First-principles data

Q: What does r2SCAN+D3(BJ) give for a two-dimensional structure of monoclinic WMo2S6 (space group Cm) (2-layer slab)?
A: The calculated minimum direct band gap is 1.212 eV.

Task: estimate the r2SCAN+D3(BJ) result for As on the S site (site 3 of 4) in orthorhombic Mo3ReS8 (space group Pmm2) (12.5% As doping).
Answer: unit-cell parameter a 3.167 Å, unit-cell parameter b 12.47 Å, lattice parameter c 5.474 Å, mean distance between the dopant and its 3 nearest neighbours 2.550 Å and ΔV/V (per-atom volumes) 1.172 %